Calculated properties

GGA-PBE predicts that indium substituting for silicon (site 2 of 2) in ordered Ge1.5Si1.5N4 (space group C2, monoclinic) (1 in 6) has a M_tot per cell of 1 μB and a maximum site-projected spin moment of 0.165 μB. GGA-PBEsol predicts that a neutral Rb vacancy in RbNiCl3 (space group P63/mmc) (30-atom cell) has a M_tot per cell of 11 μB and a maximum site-projected spin moment of 1.301 μB.